Simulation summary

[mTASK] trigonal NiCu5Al4 intermetallic in No. 156, Si incorporated on the Al sublattice (site 1 of 4), 25% Si doping: density of states N(E) averaged over approximately EF ± 0.4 eV = 0.382 states/eV per atom, spin polarisation near the Fermi level = -33.42 %
[r²SCAN+SOC] monoclinic Ir3PtGe4 (iridium platinum germanide) in No. 6, Ru incorporated on the Ir sublattice (site 1 of 3), substituted fraction x = 1/12: density of states N(E) averaged over approximately EF ± 0.4 eV = 0.385 states/eV per atom
[GAM] FeCo8Ni in Pm: density of states N(E) averaged over approximately EF ± 0.4 eV = 0.980 states/eV per atom, spin polarisation near the Fermi level = -73.32 %, largest atomic spin magnetic moment = 2.692 μB
[r²SCAN+SOC] monoclinic Y3Cu8Ga intermetallic in No. 8, Sc incorporated on the Y sublattice (next to 12 Cu, 1 Ga and 3 Y), substituted fraction x = 1/9: density of states N(E) averaged over approximately EF ± 0.4 eV = 0.517 states/eV per atom
[DFT (r2SCAN)] tetragonal Ta3Pd2 intermetallic in No. 139: density of states N(E) averaged over approximately EF ± 0.4 eV = 0.687 states/eV per atom
[DFT (PBEsol)] SrTiSn3 in P63/mmc, Nb substituting for Ti, 1 in 6: density of states N(E) averaged over approximately EF ± 0.4 eV = 0.569 states/eV per atom
[hybrid DFT (HSE06)] triclinic TaNbC2 (tantalum niobium carbide) in No. 2: density of states N(E) averaged over approximately EF ± 0.4 eV = 0.285 states/eV per atom
[hybrid DFT (HSE06)] orthorhombic MgPtSi (magnesium platinum silicide) in No. 62, Al incorporated on the Si sublattice, substituted fraction x = 1/16: density of states N(E) averaged over approximately EF ± 0.4 eV = 0.226 states/eV per atom
[MS1] trigonal Fe5Co7 intermetallic in No. 156: density of states N(E) averaged over approximately EF ± 0.4 eV = 0.892 states/eV per atom, spin polarisation near the Fermi level = -38.96 %, largest atomic spin magnetic moment = 2.497 μB
[SCAN] cubic LaYMn2Al6 intermetallic in No. 225: density of states N(E) averaged over approximately EF ± 0.4 eV = 0.346 states/eV per atom
[hybrid DFT (HSE06)] cubic Fe3O4 (iron oxide) in No. 227, Br incorporated on the Fe sublattice (4-fold site), substituted fraction x = 1/12: density of states N(E) averaged over approximately EF ± 0.4 eV = 0.061 states/eV per atom, spin polarisation near the Fermi level = -99.98 %, net spin magnetisation per cell = 29 μB, largest atomic spin magnetic moment = 4.037 μB
[r²SCAN+rVV10+SOC] tetragonal Au8In intermetallic in No. 139: density of states N(E) averaged over approximately EF ± 0.4 eV = 0.309 states/eV per atom
[r²SCAN+D3(BJ)] monoclinic S9 Sc4 Te3 in No. 8: density of states N(E) averaged over approximately EF ± 0.4 eV = 0.184 states/eV per atom, formation energy referenced to the Cmcm phases of ScTe3 and ScS3 = -60.36 meV per atom
[DFT (r2SCAN)] Ti4InGeC2 in P-6m2, neutral Ti vacancy (site 1 of 2), 32-atom cell (remark: doubtful: the average over energy may be far from the value at the Fermi level itself, and can even change the other way): density of states N(E) averaged over approximately EF ± 0.4 eV = 0.393 states/eV per atom
[DFT (PBEsol)] tetragonal Mg2RhAu intermetallic in No. 123, neutral missing Rh atom, 32 atoms/cell: density of states N(E) averaged over approximately EF ± 0.4 eV = 0.310 states/eV per atom
[hybrid DFT (HSE06)] tetragonal CaIr4Zn8 intermetallic in No. 139: density of states N(E) averaged over approximately EF ± 0.4 eV = 0.267 states/eV per atom